formula & space group & theory & result \\
\hline
Au₅As & P4/mmm & r²SCAN & resistivity × MFP, worst axis 11.4 ×10⁻¹⁶ Ω m² \\
ZrRhCuSn & F-43m & r²SCAN & mean Bader charge on zirconium atoms 1.56 e; mean Bader charge on rhodium atoms -1.29 e; mean Bader charge on copper atoms -0.28 e; mean Bader charge on tin atoms 0.01 e \\